Calculated properties

| Compound | Symmetry | Theory | Shear modulus [GPa] | Young's modulus [GPa] | Poisson ratio | Density [g/cm³] | Hydrostatic bulk modulus [GPa] | Universal anisotropy index |
|---|---|---|---|---|---|---|---|---|
| LaCu2O4 | C2/c | r2SCAN | 51.8 | 140 | 0.35 | 6.51 | 152 | 1.4 |
| C8H8HoNO9 | P-1 | r²SCAN+rVV10 | 16.0 | 41.2 | 0.29 | 2.73 | 25.3 | 4.0 |